{"formula": "aqueous-phase [Cr(C2O4)(OH)(H2O)3]", "case": "octahedral, quartet, ligand bound by 2 carboxyl O; ligand, in any protonation state: oxalate", "xc": "ωB97M-V/SMD//B3LYP-D4 with no outer waters", "Cr charge in Knizia's intrinsic atomic orbital scheme [e]": 1.51, "IAO charge of oxalate [e]": -1.42, "IAO charge per coordinated H2O (avg.) [e]": 0.16, "sum of IAO atomic charges over the OH ligand [e]": -0.57, "intrinsic atomic orbital (IAO) charge of the most positive hydrogen [e]": 0.443, "net spin population (α − β) on Cr": 2.91}